At the SevenNet-l3i5+D3(BJ) (machine-learned potential) level, CsMo3Te3 [No. 176] (remark: without LO-TO splitting) shows a highest-frequency Γ mode without LO–TO splitting of 250 cm^-1.
At the mBEEF level, Sc2ZrO [Cmmm] shows an average volume per atom of 17.8 Å3/atom.
At the PBEsol+D3(BJ) level, the (010) surface of SrTlO2Br [P21/m] (8.7 Å film) (remark: doubtful: it includes the strain energy of another functional's geometry) shows a surface energy σ of 0.61 J m-2.
According to DFT-r2SCAN, a (10-10)-oriented surface of MnCoGe [No. 194] (10.4 Å slab) has a net magnetic moment μ of 1.53 Bohr magnetons per atom.
According to MACE-MPA-0 (machine-learned potential), PtCo2Ir2Al5 [No. 8] (remark: doubtful) has an average volume per atom of 13.2 Å3/atom.
According to WC, Mg6VZnO8 [No. 123] (remark: doubtful) has a calculated widest band gap in the vicinity of the Fermi level of 2.160 eV.
According to DFT-HSE06, the (11-20) surface of Ga3AlN2P2 [R3m] (7.0 Å film) has a calculated minimum direct band gap of 1.828 eV.
According to DFT (LDA), a Ni-for-Si substitution in Ir2Si [No. 62] (site fraction 1/8) has an average DOS within approximately ±0.4 eV of the Fermi level of 0.610 states/eV per atom.